Al5PAs3Sb(010) surface (Imm2), 8.2 Å film
functional: DFT (PBE)
EA: 4.2 eV

NbW (Cmmm), (010) surface, 11.4 Å film
functional: DFT (PBE)
surface energy σ: 2.7 J m⁻²

Sr2HfTiO6 (strontium hafnium titanium oxide) (I4/m), tantalum atom occupying a hafnium lattice site (Ta(Hf)), 1 in 4
functional: DFT (PBEsol)
remark: doubtful
total spin moment ms of the cell: 0.254 μ_B
largest atomic spin magnetic moment: 0.043 μ_B

GaInPAs(11-20) surface (P3m1), 6.2 Å film
functional: r2SCAN+D3(BJ)
remark: doubtful: it includes the strain energy of another functional's geometry
surface energy σ: 0.8 J m⁻²

Mg2PCl(11-20) surface (P3m1), 11.9 Å film
functional: DFT (PBE)
surface energy σ: 0.6 J m⁻²

CoCu2 (I4/mmm), (001) surface, 22.0 Å film
functional: DFT (PBEsol)
average nearest-neighbor distance: 2.449 Å
separation of the film's two opposite outermost atomic planes: 20.16 Å
min. internuclear distance: 2.449 Å

Fe-Pd-Ni compound FePdNi2 (I4/mmm), (100)-oriented surface, 5.4 Å film
functional: EAM (force field)
surface energy σ: 1.7 J m⁻²

PbCdI4 (P2/m), sheet, 1 layer
functional: HSE06 hybrid DFT
calculated lowest direct band-gap energy E_dir: 3.439 eV